## wet-etch step in which aqueous OH⁻ and N(CH₃)₄⁺ together break the Si-O bond of the SiO₂ model Si(OSiH₃)(OH)₂-OSiH₃, extra explicit H2O: 3, etchant: 1 mol/L, preassociated, mechanism: associative
PBE0-D3(BJ)/SMD//B3LYP-D4 results
remark: this method missed its lab check
Gibbs free energy barrier at 25 °C (largest rise from the reactants or any preceding minimum): 63.3 kJ mol⁻¹
base-10 logarithm of the per-bond Eyring rate in s⁻¹ at 25 °C and a pre-associated etchant concentration of 1 mol L⁻¹: 1.7

## the aqueous cleavage of the Si-N bond of Si(OH)3-NHSiH3 (a cluster model of silicon nitride) by two HF, 3 further explicit waters, etchant at 1 mol/L, its parts already together, associative path
PBE0-D3(BJ)/SMD//B3LYP-D4 results
remark: this method missed its lab check; ωB97M-V's Si-N barriers are far below those from measured etch rates
Gibbs free energy barrier at 25 °C (largest rise from the reactants or any preceding minimum): 38.1 kJ mol⁻¹
base-10 logarithm of the per-bond Eyring rate in s⁻¹ at 25 °C and a pre-associated etchant concentration of 1 mol L⁻¹: 6.1

## aqueous Ge–H oxidation reaction between CH3C(O)OOH and the GeH₂(GeH₃)-H cluster model of Ge, concerted oxidation with 3 additional explicit waters, etchant concentration 1 mol L⁻¹
r2SCAN-D4/SMD//B3LYP-D4 results
remark: this method missed its lab check; B3LYP-D4 and ωB97M-V disagree, so the saddle may be misplaced; ωB97M-V's barriers for Ge and SiGe are far above those from measured etch rates
Gibbs free energy barrier at 25 °C (largest rise from the reactants or any preceding minimum): 68.3 kJ mol⁻¹
log10 of the reaction rate per bond in 1/s from the Eyring equation at 25 °C with 1 M etchant: 0.8

## Si-Ge oxidation reaction of SiH(SiH₃)₂-GeH₃ (a molecular model of SiGe) with aqueous peroxyacetic acid, concerted oxidation with 3 additional explicit waters, etchant concentration 1 mol L⁻¹
ωB97M-V/C-PCM//B3LYP-D4 results
remark: this method missed its lab check; ωB97M-V's barriers for Ge and SiGe are far above those from measured etch rates
Gibbs free energy barrier at 25 °C (largest rise from the reactants or any preceding minimum): 137.3 kJ mol⁻¹
log10 of the reaction rate per bond in 1/s from the Eyring equation at 25 °C with 1 M etchant: -11.3

## aqueous cleavage of the B-O bond of [B(OH)F2-OSiH3]⁻ (a cluster model of borosilicate glass) by acid hydrolysis with H3O⁺, explicit solvation by 3 further H2O, 1 mol dm⁻³ etchant, direct mechanism involving no adduct, as an alternative to the lowest route found
LC-ωPBE-D3(BJ)/SMD//B3LYP-D4 results
remark: this method missed its lab check
Gibbs free energy barrier at 25 °C (largest rise from the reactants or any preceding minimum): 79.0 kJ mol⁻¹

## HF attack on GeH₃-H with Ge–H cleavage in water, microsolvated by 3 additional H2O, c(etchant) = 1 mol/L, direct path without an adduct
DLPNO-CCSD(T)/CBS//B3LYP-D4 plus ωB97M-V/SMD solvation results
remark: this method missed its lab check; ωB97M-V's barriers for Ge and SiGe are far above those from measured etch rates
Gibbs free energy barrier at 25 °C (largest rise from the reactants or any preceding minimum): 161.9 kJ mol⁻¹
log10 of the reaction rate per bond in 1/s from the Eyring equation at 25 °C with 1 M etchant: -15.6

## Si-C bond-breaking step in wet etching of low-k SiCOH (modeled by the SiF₃-CH₃ cluster) by HF in water, 1 further explicit water, etchant at 1 mol/L, associative path
r2SCAN-D4/SMD//B3LYP-D4 results
remark: this method missed its lab check
Gibbs free energy barrier at 25 °C (largest rise from the reactants or any preceding minimum): 127.0 kJ mol⁻¹
log10 of the reaction rate per bond in 1/s from the Eyring equation at 25 °C with 1 M etchant: -9.5

## HBr attack on a Hf(OH)₃-OHf(OH)₃ cluster representing HfO₂ with Hf–O bond rupture in aqueous medium, pathway with the new ligand coordinating to the metal first, 3 additional explicit waters, preformed etchant complex at 1 mol/L
ωB97M-V/C-PCM//B3LYP-D4 results
remark: this method missed its lab check; the metal has fewer neighbors than in many solids, so may react far more easily than its film; the metal may hold too few waters; ωB97M-V's barriers on metals are below measured ones; forms with a further bridge, which can be much lower, were left out
Gibbs free energy barrier at 25 °C (largest rise from the reactants or any preceding minimum): 62.1 kJ mol⁻¹
base-10 logarithm of the per-bond Eyring rate in s⁻¹ at 25 °C and a pre-associated etchant concentration of 1 mol L⁻¹: 1.9

## H₃O⁺-assisted Si–O bond cleavage by HF in the low-k organosilicate cluster model Si(CH₃)₂F-OSiH₃ in aqueous solution, 3 extra explicit H2O, [preassociated etchant] = 1 M, direct route, no adduct
PBE0-D3(BJ)/SMD//B3LYP-D4 results
remark: this method missed its lab check; a lower path may exist
Gibbs free energy barrier at 25 °C (largest rise from the reactants or any preceding minimum): 92.4 kJ mol⁻¹
base-10 logarithm of the per-bond Eyring rate in s⁻¹ at 25 °C and a pre-associated etchant concentration of 1 mol L⁻¹: -3.4

## H₃O⁺-mediated Sc–N bond hydrolysis in Sc(OH)₂(H₂O)–NHSc(OH)₂(H₂O) (ScN cluster model) in aqueous solution, with 3 extra water molecules treated explicitly, 1 mol L⁻¹ etchant, via hydrolysis
ωB97M-V/SMD//B3LYP-D4 results
remark: this method missed its lab check; the metal has fewer neighbors than in many solids, so may react far more easily than its film; the metal may hold too few waters; ωB97M-V's barriers on metals are below measured ones; forms with a further bridge, which can be much lower, were left out
Gibbs free energy barrier at 25 °C (largest rise from the reactants or any preceding minimum): 59.9 kJ mol⁻¹
log10 of the reaction rate per bond in 1/s from the Eyring equation at 25 °C with 1 M etchant: 2.3

## hydrolytic cleavage of the Si–O bond in aqueous Si(OH)F₂-OH, competing associative path, not the lowest found, 3 extra explicit waters, pure water
DLPNO-CCSD(T)/CBS//B3LYP-D4 plus ωB97M-V/SMD solvation results
remark: this method missed its lab check; the vibrations don't confirm a saddle
Gibbs free energy barrier at 25 °C (largest rise from the reactants or any preceding minimum): 78.6 kJ mol⁻¹

## HCl attack on a GeH₂(SiH₃)-SiH₃ cluster representing SiGe with Ge–Si bond rupture in aqueous medium, 3 extra explicit H2O, [preassociated etchant] = 1 M, direct route, no adduct
ωB97M-V/SMD//B3LYP-D4 results
remark: this method missed its lab check; ωB97M-V's barriers for Ge and SiGe are far above those from measured etch rates
Gibbs free energy barrier at 25 °C (largest rise from the reactants or any preceding minimum): 152.5 kJ mol⁻¹
base-10 logarithm of the per-bond Eyring rate in s⁻¹ at 25 °C and a pre-associated etchant concentration of 1 mol L⁻¹: -13.9

## the aqueous cleavage of the Si-O bond of SiF-O at a corner of the cage Si4O6, whose other corners bear H (a cluster model of SiO2) by HF2⁻, 3 further explicit waters, etchant at 1 mol/L, associative path
r2SCAN-D4/SMD//B3LYP-D4 results
remark: this method missed its lab check
Gibbs free energy barrier at 25 °C (largest rise from the reactants or any preceding minimum): 30.2 kJ mol⁻¹
log10 of the reaction rate per bond in 1/s from the Eyring equation at 25 °C with 1 M etchant: 7.5

## aqueous cleavage of the Si-Si bond of SiH(OH)-SiH2 in the ring SiH(OH)(SiH2)3 (a cluster model of amorphous silicon) by F⁻, explicit solvation by 3 further H2O, 1 mol dm⁻³ etchant, by an associative mechanism
ωB97M-V/C-PCM//B3LYP-D4 results
remark: this method missed its lab check
Gibbs free energy barrier at 25 °C (largest rise from the reactants or any preceding minimum): 32.1 kJ mol⁻¹
log10 of the reaction rate per bond in 1/s from the Eyring equation at 25 °C with 1 M etchant: 7.2

## the aqueous cleavage of the Ge-H bond of Ge(GeH3)(OH)2-H (a cluster model of germanium) by F⁻, 3 further explicit waters, etchant at 1 mol/L, an alternative to the lowest path found, associative path
r2SCAN-D4/SMD//B3LYP-D4 results
remark: this method missed its lab check; ωB97M-V's barriers for Ge and SiGe are far above those from measured etch rates
Gibbs free energy barrier at 25 °C (largest rise from the reactants or any preceding minimum): 121.0 kJ mol⁻¹

## H₃O⁺-mediated Si–N bond hydrolysis in Si(NH₂)₃–NHSi(CH₃)₃ (SiCN cluster model) in aqueous solution, microsolvated by 3 extra waters, 1 mol/L etchant, associative route, not the most favorable path found
PBE0-D3(BJ)/SMD//B3LYP-D4 results
remark: this method missed its lab check; the vibrations don't confirm a saddle; ωB97M-V's Si-N barriers are far below those from measured etch rates
Gibbs free energy barrier at 25 °C (largest rise from the reactants or any preceding minimum): 27.5 kJ mol⁻¹